Computed values

When the gadolinium vanadium oxide GdVO₄ (space group I4₁/amd, no. 141) is calculated with r²SCAN, the theoretical largest spacing between adjacent energy levels near the Fermi level is 3.313 eV and the theoretical energy gap between occupied and unoccupied states is 3.313 eV. We ran r²SCAN on Y substituting for La in La2ZrO5 (space group Cmcm) (1 in 8) and found that its theoretical largest spacing between adjacent energy levels near the Fermi level is 4.082 eV and its theoretical energy gap between occupied and unoccupied states is 4.082 eV. When the copper mercury fluoride CuHgF₅ (space group P1̄, no. 2) is calculated with HSE06 (remark: doubtful), the theoretical largest spacing between adjacent energy levels near the Fermi level is 2.195 eV. We ran r²SCAN+rVV10 on a neutral vacant copper site (Va_Cu) in cesium lithium copper bromide CsLiCu₂Br₄ (space group I222, no. 23) (32-atom host supercell) and found that its theoretical largest spacing between adjacent energy levels near the Fermi level is 2.759 eV and its theoretical energy gap between occupied and unoccupied states is 0.000 eV. When MgPb₅S₂Se₄ (space group P1̄, no. 2) is calculated with RS-DDH+SOC, the theoretical largest spacing between adjacent energy levels near the Fermi level is 0.510 eV and the theoretical energy gap between occupied and unoccupied states is 0.510 eV. We ran HSE06 on the hafnium zirconium oxide Hf₃ZrO₈ (space group Pm, no. 6) and found that its theoretical largest spacing between adjacent energy levels near the Fermi level is 4.812 eV and its theoretical energy gap between occupied and unoccupied states is 4.812 eV. When substitutional silicon on the germanium site (Si_Ge) in GeO₈TiZr₂ (space group P2, no. 3) (1-in-4 replacement) is calculated with RS-DDH, the theoretical largest spacing between adjacent energy levels near the Fermi level is 5.055 eV and the theoretical energy gap between occupied and unoccupied states is 5.055 eV. We ran r²SCAN+rVV10 on NbOBrI2 (space group C2) and found that its theoretical largest spacing between adjacent energy levels near the Fermi level is 1.290 eV and its theoretical energy gap between occupied and unoccupied states is 1.290 eV. When a neutral phosphorus-on-arsenic antisite defect (P_As) in AsIn₄P₃ (space group P3m1, no. 156) (32-atom host supercell) is calculated with RS-DDH, the theoretical largest spacing between adjacent energy levels near the Fermi level is 0.983 eV and the theoretical energy gap between occupied and unoccupied states is 0.983 eV. We ran vdW-DF3-opt1 on the rubidium potassium aluminum fluoride RbKAlF₅ (space group Pmmm, no. 47) and found that its theoretical largest spacing between adjacent energy levels near the Fermi level is 6.201 eV and its theoretical energy gap between occupied and unoccupied states is 6.201 eV. In experiments on undoped InGaO3 (β-Ga2O3 type, C2/m), the band gap is 3.3 eV (approximate). When W substituting for In in hexagonal InGaO3 (space group P63/mmc) (1 in 8) is calculated with DD-r²SCANH, the theoretical largest spacing between adjacent energy levels near the Fermi level is 3.338 eV, the theoretical energy gap between occupied and unoccupied states is 0.655 eV, the total magnetization of the cell is 3 Bohr magnetons and the largest atomic spin magnetic moment is 1.765 Bohr magnetons. When a neutral Zn vacancy (site 4 of 4) in CdZn2Te3 (space group P3m1) (36-atom cell) is calculated with r²SCAN (remark: doubtful: the moment doesn't fit the electron count, so bands are partly filled on this k-mesh), the theoretical largest spacing between adjacent energy levels near the Fermi level is 1.165 eV and the theoretical energy gap between occupied and unoccupied states is 0.000 eV.